{"compound": "β-Si3N4(0001) with 6.0 NH2 and 6.0 NH per nm²", "system": "band of the scissor of NH2 bonded to Si (2 modes per cell) at the reacting site before the step N-H* + SiMe3Cl → N-SiMe3* + HCl, 1.5 nm² cell", "method": "rev-vdW-DF2", "remark": "such values missed their lab check in r2SCAN+rVV10", "harmonic wavenumber (intensity-weighted mean) [cm-1]": 1479}